crystal & space group & method & log moment slope with log volume & hydrostatic bulk modulus [GPa] \\
\hline
Fe13Si2 & P-1 & r2SCAN & 0.80 & 166 \\
intermetallic Ti2PdCu & P4/mmm & r2SCAN & 0.95 & 143 \\
intermetallic TaNi14Al & P4/mmm & r2SCAN & 1.04 & 218 \\
Cr3NiO24P6Te2 & P1 & r²SCAN+U & 0.05 & 57.1 \\
ScMnNiSi2 & I-4m2 & r2SCAN & 1.21 & 125 \\
La2CoSi3 (lanthanum cobalt silicide) & P6/mmm & r2SCAN & 6.29 & 84.7 \\
Cr3NbO24P6 & R3 & r²SCAN+U & 1.12 & 57.1 \\
Y2CoS (yttrium cobalt sulfide) & Cmcm & r2SCAN & 0.91 & 80.3 \\
La6PdAl2 & P-62m & r2SCAN & 4.31 & 34.6 \\
Sc3MgIn4 & I4/mmm & r2SCAN & 0.57 & 67.6 \\
Ti2FeNiPt2Ga2 & P-4m2 & r2SCAN & 1.40 & 187 \\
intermetallic ScZr3Fe8 & R3m & r2SCAN & 1.08 & 133 \\